Simulation summary

Q: What does rev-vdW-DF2 give for the reaction MoO2I2* + Si* → MoO2I* + SiI* on Mo(110)?
A: The Mo-I distance in the transition state (breaking bond) is 3.89 Å, the I-Si distance in the transition state (forming bond) is 2.59 Å, the magnitude of the transition state's imaginary frequency (rigid slab) is 33 cm-1, the net Bader charge on the adsorbate in the transition state is -2.45 e and the zero-point correction to the forward barrier is -0.03 eV.